Computed values

gas-phase reaction Pt(PF3)2 → Pt(PF3) + PF3
functional: a collision-limit estimate on ωB97M-V//PBE0-D3(BJ)
remark: not checked against measurements
upper limit of log10 k∞ (k∞ in s⁻¹) at 200 °C: -1.6